Calculated properties

We ran r²SCAN on the zirconium aluminum gallium nitride Zr₆Al₂GaN₃ (C2/m, monoclinic) and found that its mean distance from Ga to its 12 nearest neighbours is 3.103 Å and its mean distance from Al to its 12 nearest neighbours is 3.106 Å.